Computed values

We ran MS0 on NbSeS (P-3m1) (P-3m1 order with 12% unlike pairs) (remark: doubtful: it includes the strain energy of another functional's geometry) and found that its total energy with respect to the P-3m1 configuration with 25% unlike-atom pairs is -1.412 meV atom⁻¹. We ran r2SCAN+rVV10 on trigonal FeGa2S4 (ferromagnetic order) and found that its formation enthalpy is -0.77 eV atom⁻¹. We ran HSE on C3H9Br2IO (C2/c, #15) (remark: doubtful: the k-points may have missed a band edge, or a crossing of bands) and found that its electron effective mass is 2.92 mₑ. When Pb7S6Se (R-3, #148) is calculated with r²SCAN, the formation enthalpy is -0.67 eV atom⁻¹. When CdCl6K2Sn (R3, #146) is calculated with GW (G₀W₀@r2SCAN), the computed bandgap is 4.13 eV. When Ir5Pd (Pm, #6) (under 4 GPa pressure) is calculated with MACE-MPA-0 (machine-learned potential), the volume is 14.3 Å3/atom. When Pd6RhV (P4/mmm, #123) is calculated with r²SCAN, the volume is 14.6 Å3/atom. When C28H18N2O2 (P21/c, #14) (under 4.5 GPa pressure) is calculated with r2SCAN+D3(BJ), the maximum first-shell H–neighbour separation r_max is 1.081 Å and the change in cell volume is -15.74 %.